Calculated properties

| compound | space group | system | method | remark | result |
|---|---|---|---|---|---|
| BGaSb2 | P-4m2, tetragonal | neutral Sb-on-Ga antisite (Sb(Ga)), 64-atom simulation cell | HSE03 | doubtful: the step to a band edge, which was taken from another method's bands, may not hold here | computed energy gap between occupied and unoccupied states 0.000 eV |
| InGaAlAs3 | P3m1 | - | PBE | - | computed energy gap between occupied and unoccupied states 0.036 eV; computed largest Eg near the Fermi energy 0.326 eV |
| InSb | I-4m2, tetragonal | at a (001) biaxial strain of +1.5% | MS2 | - | computed energy gap between occupied and unoccupied states 0.000 eV |
| Bi2MgS6Ti | R3, rhombohedral | Zn substitutional on Bi (Zn(Bi)) (site 2 of 2), sublattice concentration 1/6 | PBEsol0 | - | computed energy gap between occupied and unoccupied states 0.000 eV |
| HfPtS2Se2 | Pm | P substituting for Se (next to 2 Hf and 1 Pt), 1 in 8 | PBE+D3(BJ) | - | computed energy gap between occupied and unoccupied states 0.000 eV |
| ordered Sn0.875Si0.125 | P-43m, cubic | - | mBJ | - | computed energy gap between occupied and unoccupied states 0.000 eV |
| ordered PbS0.8Se0.2 | Immm, orthorhombic | P substitutional on S (P(S)) (site 2 of 2), doped with 12.5% phosphorus | PBEsol | - | computed energy gap between occupied and unoccupied states 0.000 eV |
| Cd3Hg2S5 | R3m | Bi substituting for S (site 1 of 5), 5% Bi | r2SCAN | doubtful: the moment doesn't fit the electron count, so bands are partly filled on this k-mesh | computed energy gap between occupied and unoccupied states 0.000 eV |
| WMoS4 | - | neutral Mo vacancy in a sheet, 36-atom cell | HSE06 | - | computed energy gap between occupied and unoccupied states 0.692 eV |
| PtSeSn | P213, cubic | Bi substitutional on Sn (Bi(Sn)), sublattice concentration 1/8 | SCAN | - | computed energy gap between occupied and unoccupied states 0.000 eV |
| Mn2Na14O9 | P-3, trigonal | - | AM05+U | - | computed energy gap between occupied and unoccupied states 0.803 eV |
| GeRb2S3 | C2/m, monoclinic | N substitutional on S (N(S)) (6-fold site), doped with 16.7% nitrogen | HSE06@PBE | - | computed energy gap between occupied and unoccupied states 2.029 eV; net μ_spin per cell 1 μ_B; largest atomic spin magnetic moment 0.291 μ_B |
| ordered Ge0.1Si0.9 | Cm, monoclinic | neutral interstitial Cu atom (Cu(i)), 30-atom simulation cell | PBE | - | computed energy gap between occupied and unoccupied states 0.000 eV |
| PdTe2 | Pa-3, cubic | - | r²SCAN+rVV10 | - | computed energy gap between occupied and unoccupied states 0.015 eV |
| Hf2S5SeZr | P3m1, trigonal | Sb substitutional on Se (Sb(Se)), sublattice concentration 1/4 | PBE+D3(BJ) | doubtful: the moment doesn't fit the electron count, so bands are partly filled on this k-mesh | computed energy gap between occupied and unoccupied states 0.000 eV |
| ordered W0.75Mo0.25Se2 | P-6m2, hexagonal | neutral Se vacancy defect (v(Se)) (site 4 of 4), 36-atom simulation cell | HSE06@PBE | - | computed energy gap between occupied and unoccupied states 0.749 eV |